DFT results

DD-PBE0 on HSE06 geometries predicts that the Pt_Si–C_Si complex in diamond cubic elemental silicon (charge -1, spin 1/2, about Cs symmetry, nucleus: Si with 4 Si at 2.35 to 2.39 Å, 5.44 Å from the atom with the most spin) (remark: the isotropic part lacks core polarization) has an isotropic ²⁹Si hyperfine parameter A_iso of -39.9 MHz and an axial spin-dipolar term b of the ²⁹Si A-tensor (A∥ = a_iso + 2b) of -1.92 MHz. r2SCAN on HSE06 geometries predicts that Cr on Si's site in 4H-SiC (P63mc) (4H polytype, charge -1, spin 3/2, on the quasi-cubic site of Si, about Cs symmetry, nucleus: Si with 4 C at 1.85 to 1.91 Å, 3.12 Å from the atom with the most spin, mean of 2 alike) (remark: the isotropic part lacks core polarization) has an isotropic ²⁹Si hyperfine parameter A_iso of -11.5 MHz and an axial spin-dipolar term b of the ²⁹Si A-tensor (A∥ = a_iso + 2b) of -0.69 MHz.